Calculated properties

Task: estimate the ωB97X-D3(BJ) result for gaseous CoCp(thf)⁺ (quartet, cation of: (cyclopentadienyl)(tetrahydrofuran)cobalt).
Answer: shortest center-to-ligand Co-C distance 2.114 Å, max. central atom-ligand distance d(Co-C) 2.236 Å, R_Co–O 1.931 Å and Cp(centroid)–Co–O angle 148 degrees